K2MgHfTe4 (space group I-42m) by HSE06 (remark: without LO-TO splitting) -> highest zone-center phonon 255 cm⁻¹